First-principles data

Al segregated at the Σ3 (112)[1-10] symmetric tilt grain boundary in fcc Rh, substitutional at the most open Rh site, one solute per 0.71 nm² by DFT-r2SCAN (remark: this method missed its lab check) => segregation energy from a substitutional site in bulk Rh (negative if bound) 0.14 eV